{"formula": "diamond cubic Si", "sg": "Fd-3m", "case": "C on Si's site next to interstitial F, charge -1, Cs but nearly C2v symmetry, local vibrational mode: the highest of 3", "xc": "HSE06 at r2SCAN's lattice", "harmonic frequency calculated in the 64-atom host supercell with one k-point [cm⁻¹]": 663}
{"formula": "a-SiO2 surface at a coverage of 4.1 OH/nm²", "case": "band of the O-H stretch of hydrogen-bonded OH bonded to Si (the lower in wavenumber of 2 such; one mode per cell) at the reacting site before the step O-SiHCl2* + H2O → O-SiHCl(OH)* + HCl (earlier: SiHCl3 binds at O-H and loses Cl as HCl), cell area 1.5 nm²", "xc": "GGA-PBEsol", "remark": "such values missed their lab check in r2SCAN+rVV10; one small patch, and a learned potential made the glass", "wave number (harmonic) [cm⁻¹]": 3137}